Si (space group Fd-3m), substitutional Ti on the Si site at the interstitial-type Frank partial dislocation, Burgers vector 1/3⟨111⟩, line along ⟨110⟩, fault plane (111), core structure: 5/7 ring, with every atom fourfold, one defect per 15.4 Å of line by DFT (r2SCAN) (remark: this method missed its lab check) -> binding energy to the dislocation in charge state 0 (positive = attractive) 1.85 eV
SiC (space group P6₃mc), V substituting for Si at the 90° Si-core basal Shockley partial, 4H polytype, Burgers vector 1/3⟨1-100⟩, line along ⟨11-20⟩, glide plane (0001), core structure: glide set, with the double-period reconstruction, one defect per 12.3 Å of line by dielectric-dependent r²SCAN hybrid on r²SCAN geometries (remark: the same calculation in r2SCAN missed its lab check in Si) -> binding energy to the dislocation in charge state 0 (positive = attractive) 0.90 eV
Mo (space group Im-3m), Ni on Mo's site at the 1/2⟨111⟩ 71° mixed dislocation, Burgers vector 1/2⟨111⟩, line along ⟨111⟩, glide plane (110), one defect per 8.1 Å of line by RPBE on PBEsol geometries (remark: the same calculation in r2SCAN missed its lab check in other metals) -> Eb to the dislocation, positive if attractive 1.23 eV
GaAs (space group F-43m), S on As's site at the Ga core of the 30° Shockley partial, Burgers vector 1/6⟨112⟩, line along ⟨110⟩, glide plane (111), core structure: glide set, with its core atoms paired along the line, one defect per 16.0 Å of line by DFT (r2SCAN) (remark: this method missed its lab check in Si; includes the potential of a charged line, which depends on the cell) -> defect–dislocation binding energy at EF = EV + 0.18 eV, positive for attraction 0.45 eV, defect–dislocation binding energy at EF = EV + 0.88 eV, positive for attraction 0.45 eV
Cu (space group Fm-3m), Ag_Cu at the 1/2⟨110⟩ edge dislocation, b = 1/2⟨110⟩, line direction ⟨112⟩, slip plane (111), defect spacing of 8.7 Å along the line by r²SCAN on PBEsol geometries (remark: this method missed its lab check) -> Eb to the dislocation, positive if attractive 0.29 eV